First-principles data

| Crystal | System | Theory | Remark | TS4 Gibbs energy ΔG referenced to the separate reactants at 25 °C (Si–O bond rupture) [kJ mol⁻¹] |
|---|---|---|---|---|
| the aqueous cleavage of the Si-O bond of Si(OH)F2-OSi(OH)3 (a cluster model of SiO2) by F⁻ with NH4⁺ | 3 further explicit waters, etchant at 1 mol/L, its parts already together, associative path | r2SCAN-D4/SMD//B3LYP-D4 | this method missed its lab check; in ωB97M-V/SMD it lies below a neighboring minimum, so is no barrier from that side | 25.5 |